Zr4CoNi (space group I422) by DFT (PBEsol) -> rigidity modulus 28 GPa, Young's modulus (Y) 79 GPa
RhPS (space group Pbca) by r2SCAN+rVV10 -> rigidity modulus 106 GPa, Young's modulus (Y) 264 GPa
B2AsP (space group R3m) by r2SCAN+rVV10 -> rigidity modulus 154 GPa, Young's modulus (Y) 348 GPa
HgTa2O6 (space group Pnma) by r2SCAN meta-GGA -> rigidity modulus 52.8 GPa, Young's modulus (Y) 136 GPa
Tl2MgNiAl10F36 (space group P-1) by r2SCAN meta-GGA -> rigidity modulus 56 GPa, Young's modulus (Y) 126 GPa
CsKHgGeTe4 (space group C2/c) by r2SCAN+rVV10 -> rigidity modulus 5 GPa, Young's modulus (Y) 13 GPa
ordered Cs0.5Na0.5SnSb (space group R3m) by r2SCAN+rVV10 -> rigidity modulus 16 GPa, Young's modulus (Y) 39 GPa
MnFe2O5 (space group C2/c) by r2SCAN+U -> rigidity modulus 92 GPa, Young's modulus (Y) 240 GPa
Pb3Mn2V2SiO12 (space group I41/acd) by r2SCAN+U -> rigidity modulus 41 GPa, Young's modulus (Y) 110 GPa
Rb3Bi2SbF12 (space group Pna2_1) by r2SCAN meta-GGA -> rigidity modulus 16 GPa, Young's modulus (Y) 41 GPa
MgZn7Se8 (space group F-43m) by r2SCAN meta-GGA -> rigidity modulus 28 GPa, Young's modulus (Y) 72 GPa
FeCo4Ni3 (space group I4/mmm) by r2SCAN meta-GGA -> rigidity modulus 75 GPa, Young's modulus (Y) 201 GPa
Heusler Fe2TiSn (space group Fm-3m) by r2SCAN+rVV10 -> rigidity modulus 78 GPa, Young's modulus (Y) 196 GPa
SrRhAl4Ge2 (space group P4/mmm) by r2SCAN meta-GGA -> rigidity modulus 55 GPa, Young's modulus (Y) 136 GPa
K3Lu(AsO4)2 (space group P-3m1) by r2SCAN+rVV10 -> rigidity modulus 34 GPa, Young's modulus (Y) 86 GPa
PdBi4 (space group P4/mmm) by r2SCAN+rVV10 -> rigidity modulus 9 GPa, Young's modulus (Y) 24 GPa
LiZn3 (space group R32) by r2SCAN meta-GGA -> rigidity modulus 45 GPa, Young's modulus (Y) 109 GPa
ScNbO4 (space group I41md) by r2SCAN meta-GGA -> rigidity modulus 93 GPa, Young's modulus (Y) 243 GPa
ZnGaGeN3 (space group P2_1) by r2SCAN meta-GGA -> rigidity modulus 107 GPa, Young's modulus (Y) 270 GPa
La3Ag (space group P4/mmm) by r2SCAN meta-GGA -> rigidity modulus 14 GPa, Young's modulus (Y) 37 GPa
ordered TiGe0.5Si1.5 (space group C222_1) by r2SCAN meta-GGA -> rigidity modulus 115 GPa, Young's modulus (Y) 271 GPa
CsHgSbTe3 (space group P21/m) by r2SCAN meta-GGA -> rigidity modulus 10 GPa, Young's modulus (Y) 23 GPa
ordered CdSe0.5S0.5 (space group Pna2_1) by r2SCAN meta-GGA -> rigidity modulus 16 GPa, Young's modulus (Y) 43 GPa
Zn2Al7Zr21N33 (space group Cm) by r2SCAN meta-GGA -> rigidity modulus 135 GPa, Young's modulus (Y) 336 GPa